Calculated properties

We ran r2SCAN+rVV10 on tetragonal Y<sub>5</sub>PS<sub>4</sub> in I4/m and found that its magnetization M is 0.0 Bohr magnetons per atom. We ran r2SCAN on YFe2B2 in I4/mmm (remark: the magnetic order is undecided) and found that its magnetization M is 0.6 Bohr magnetons per atom. We ran r2SCAN on orthorhombic Hf<sub>3</sub>Pd<sub>4</sub>As<sub>4</sub> in Immm and found that its magnetization M is 0.0 Bohr magnetons per atom. We ran r2SCANh on rhombohedral Ca<sub>8</sub>BiIn<sub>15</sub>O<sub>32</sub> in R-3m and found that its magnetization M is 0.0 Bohr magnetons per atom. When rhombohedral Ag<sub>6</sub>ScF<sub>12</sub> in R-3 is calculated with r2SCAN+rVV10 (remark: the magnetic order is undecided), the magnetization M is 0.2 Bohr magnetons per atom. We ran r2SCAN on monoclinic Ca<sub>7</sub>AlRu<sub>16</sub>O<sub>48</sub> in Cm (remark: the magnetic order is undecided) and found that its magnetization M is 0.2 Bohr magnetons per atom. When CaLu2ZrN4 in Fmm2 is calculated with r2SCAN, the magnetization M is 0.0 Bohr magnetons per atom. When monoclinic CaAs<sub>2</sub>P in C2/m is calculated with r2SCAN+rVV10, the magnetization M is 0.0 Bohr magnetons per atom.